DFT results

Task: estimate the HSE06 result for a sheet of Hf2ZrSeS5.
Answer: EA 4.92 eV

Q: What does PBE give for the (100) surface of Pt3Ge2 in Cmcm (3.5 Å film)?
A: The EA is 4.79 eV.